DFT results

InGaZnO4 in a low-density amorphous state at 4.75 g/cm³, Ga atom (bonded to 4 O; 2.59 Å from the defect) at interstitial H (charge +1; as a hydroxyl; nearest metals Ga at 2.4 Å, Ga at 2.6 Å, Zn at 2.7 Å, Zn at 2.9 Å and In at 3.2 Å) by HSE06 on r²SCAN geometries (remark: such values missed their lab check; a learned potential made the glass) => ⁷¹Ga quadrupole coupling C_Q (eQV_zz/h) 15.5 MHz
non-crystalline Ga2O3, Ga atom (bonded to 5 O; 3.42 Å from the defect) at interstitial H (charge -1; as H on metal; nearest metals Ga at 1.7 Å, Ga at 1.8 Å, Ga at 2.6 Å, Ga at 3.2 Å and Ga at 3.4 Å) by LAK on r²SCAN geometries (remark: such values missed their lab check; a learned potential made the glass; usually not the lowest form at this charge; the sign means little, as η is near 1) => ⁷¹Ga quadrupole coupling C_Q (eQV_zz/h) 13.6 MHz
amorphous In-Ga-Zn oxide (In:Ga:Zn = 4:2:3), Ga atom (bonded to 5 O; to 4 O without the defect; 3.95 Å from the defect) at an O vacancy holding two H (charge +2; as one H on metal and a hydroxyl; the missing O was bonded to 1 In, 1 Ga and 2 Zn; nearest metals Ga at 1.8 Å, Zn at 2.1 Å, In at 2.5 Å, Zn at 2.9 Å and Zn at 3.5 Å) by LAK on r²SCAN geometries (remark: such values missed their lab check; a learned potential made the glass) => ⁷¹Ga quadrupole coupling C_Q (eQV_zz/h) -16.5 MHz
a-GaZnO (Ga:Zn = 5:1), Ga atom (bonded to 4 O at 1.84 to 1.88 Å), defect-free, quenched sample 2 by LAK on r²SCAN geometries (remark: such values missed their lab check; a learned potential made the glass; the sign means little, as η is near 1) => ⁷¹Ga quadrupole coupling C_Q (eQV_zz/h) 14.1 MHz